First-principles data

monoclinic hafnium oxide (space group P21/c, monoclinic), pair made of a substitutional scandium impurity at the hafnium site and a substitutional carbon impurity at the oxygen site, charge +2, spin 1/2, on the O site with 3 Hf at a mean 2.08 Å, about C1 symmetry, nucleus: Hf with 7 O at 2.07 to 2.21 Å, 2.9 Å from the atom with the most spin by hybrid DFT (HSE06) (remark: the isotropic part lacks core polarization) => A_iso(¹⁷⁷Hf) 17.9 MHz, axial part (A∥ − A_iso)/2 of the ¹⁷⁷Hf hyperfine tensor 1.99 MHz